DFT results

## the reaction Ru(cymene)(chd)* → Ru(cyclo[CH2CHCHCHCHCH])(cymene)* + H* on Ru(10-11), chd: 1,3-cyclohexadiene, cymene: p-cymene
RPBE//rev-vdW-DF2 results
remark: this method puts whole depositions too far uphill
energy change of the surface reaction, each species adsorbed on its own: -2.15 eV

## MoO2F* → MoO2* + F* on Mo(110) already carrying 16.9 × 10¹⁴ Si adatoms/cm², lateral cell area: 1.12 nm²
optB88-vdW//rev-vdW-DF2 results
remark: this method puts whole depositions too far uphill; the surface itself rearranges; the layer rearranges into a higher form than its reference, and a lower one may exist; an adsorbed state may be short-lived
energy change of the surface reaction, each species adsorbed on its own: -0.38 eV